First-principles data

With GGA-PBEsol, we obtain for AuBiF4 in I41/amd, no. 141 an E_f of -1.58 eV atom⁻¹.